We ran r2SCAN+SOC on orthorhombic ordered Ti1.5Hf0.5CN (space group Cmmm) and found that its formation energy is -1.5 eV atom⁻¹.

When AgCu2AsTe4 (space group I-42m) (+1.6% biaxial strain in the (001) plane) is calculated with PET-OMAD-S (machine-learned potential), the lowest optical phonon frequency at Γ (imaginary shown as negative) is 32.84 cm-1.

We ran DFT (PBEsol) on orthorhombic K2AuAs (space group Cmcm) and found that its formation energy is -0.5 eV atom⁻¹.

We ran r2SCAN+rVV10 on orthorhombic Rh2Ni2Mg3In (space group Fmmm) and found that its volume is 14 Å3/atom.

We ran DD-RSH-CAM on trigonal Ca3SrNb2O9 (space group P-3m1) and found that its calculated direct band gap is 6.024 eV.

When trigonal ordered Hf0.5Zr0.5S0.75Se1.25 (space group P3m1) (+3% biaxial strain in (0001), no Poisson relaxation) is calculated with r2SCAN+D3(BJ), the lowest optical phonon frequency at Γ (imaginary shown as negative) is 13.42 cm-1.

We ran optB86b-vdW on orthorhombic SrMgZn2F8 (space group Cmmm) (remark: doubtful: it includes the strain energy of another functional's geometry) and found that its formation energy is -3.1 eV atom⁻¹.

We ran AM05 on RhPt3B4 (space group C222) and found that its D(E) averaged from about 0.4 eV below to about 0.4 eV above E_F is 0.260 states/eV per atom.

When monoclinic ordered Rb0.5Cs0.5AgTe (space group C2/m) is calculated with DFT (r2SCAN), the highest phonon frequency at q = 0 for the cell used in the calculation is 139.6 cm-1.

We ran DFT (r2SCAN) on orthorhombic Fe5Ga (space group Cmmm) (biaxial ε_∥ = +0.8%, (001) plane) (remark: without LO-TO splitting) and found that its highest optical phonon frequency at Γ is 299 cm-1.

When W2Mo2Si7Ge (space group I4mm) (at 4.5 GPa) is calculated with PET-MAD-S 1.6 (machine-learned potential), the volume is 13 Å3/atom.

When CuAg (space group Fd-3m) (on the lattice of PdAg) is calculated with HSE12, the calculated band gap is 0.0 eV.